DFT results

| Formula | Symmetry | Case | Functional | Remark | Energy of formation [eV per atom] |
|---|---|---|---|---|---|
| tetragonal PrBiS2Cl2 | P4mm, #99 | - | SevenNet-0+D3(BJ) (machine-learned potential) | - | -1.5 |
| cubic Si4GeC3 | P-43m, #215 | - | MACE-MPA-0 (machine-learned potential) | - | 0.2 |
| cubic Fe4P (iron phosphide) | P-43m, #215 | - | AM05 | doubtful: it includes the strain energy of another functional's geometry | 0.6 |
| Li3Zr2Ir3B | R3m | - | PET-OMAD-S (machine-learned potential) | - | -0.4 |
| BaNdV2O5 | P4/mmm | - | r²SCAN+rVV10 | doubtful: it includes the strain energy of another functional's geometry | -3.0 |
| hexagonal NbMo2TaS8 (niobium molybdenum tantalum sulfide) | P-6m2, #187 | - | PBE+D3(BJ) | - | -1.1 |
| monoclinic Sr5W5Si6 (strontium tungsten silicide) | Cm, #8 | - | GGA-PBE | doubtful: it includes the strain energy of another functional's geometry | 0.3 |
| PbSi7C8 | P3m1 | - | SevenNet-0 (machine-learned potential) | - | 0.1 |
| orthorhombic SnPbZr2O6 (tin lead zirconium oxide) | Pmm2, #25 | - | r²SCAN | - | -2.7 |
| GeGaSbTe4 | - | sheet | GGA-PBEsol | doubtful: it includes the strain energy of another functional's geometry | -0.1 |
| SrTiI2 | P-3m1 | - | SevenNet-l3i5 (machine-learned potential) | - | -0.6 |
| orthorhombic lithium gallium disulfide (LiGaS2) | Pmmm, #47 | - | PBE+D3(BJ) | doubtful: it includes the strain energy of another functional's geometry | -0.7 |